Computed values

When the Zr-N pair (Zr on Cu's site and interstitial N) in Cu [Fm-3m] (108-site supercell, 4.11 Å apart, sharing 1 host neighbour, N beside 6 Cu) is calculated with r2SCAN (remark: not checked against measurements; may not be converged with the k-mesh), the binding energy (positive if they attract) is 0.012 eV.